wurtzite AlN [P63mc], Hf on Al's site next to Ti on Al's site, charge +1, spin 1/2, about Cs symmetry, nucleus: N with 2 Al at 1.88 Å, 1 Hf at 2.01 Å and 1 Ti at 2.08 Å, 2.08 Å from the atom with the most spin; r2SCAN on HSE06 geometries (remark: in a test radical the isotropic part was over 25% off the all-electron value); isotropic ¹⁴N hfcc -1.94 MHz; ¹⁴N dipolar HFCC A_dip (A∥ = A_iso + 2A_dip) 1.64 MHz
wurtzite gallium nitride, P_N–N_i, charge 0, spin 1/2, about Cs symmetry, nucleus: N with 1 P at 1.61 Å and 3 Ga at 1.89 to 2.18 Å, part of the defect, 1.61 Å from the atom with the most spin; DD-PBE0 on HSE06 geometries; isotropic ¹⁴N hfcc 5.43 MHz; ¹⁴N dipolar HFCC A_dip (A∥ = A_iso + 2A_dip) 8.70 MHz; ¹⁴N nuclear quadrupole coupling constant -2.68 MHz; net spin within the atom's Voronoi cell 0.141 electrons
hexagonal boron nitride, Al_B–O_N, at the measured lattice, charge 0, spin 1/2, about Cs symmetry, nucleus: N with 3 B at 1.45 to 1.51 Å and 1 Al at 2.26 Å, 1.51 Å from the atom with the most spin; r2SCAN on HSE06 geometries (remark: in a test radical the isotropic part was over 25% off the all-electron value); isotropic ¹⁴N hfcc 34.5 MHz; ¹⁴N dipolar HFCC A_dip (A∥ = A_iso + 2A_dip) 4.50 MHz